DFT results

Compound	Space group	System	Theory	Lattice constant a [Å]	Mean distance from the doped site to its 3 nearest neighbours [Å]	Change in volume per atom [%]
SnOS	P2₁3, No. 198	F incorporated on the O sublattice (FO), 1 in 16	DFT (PBE)	5.838	2.349	1.617